According to DD-RSH-CAM, an interstitial molybdenum atom (Mo_i) in monoclinic ordered Sc0.125Al0.875N (Cm) (alloy with ordered site occupancies) has a nearest-neighbour distance d_NN of Mo (neighbour: N), charge -3 of 2.15 angstrom.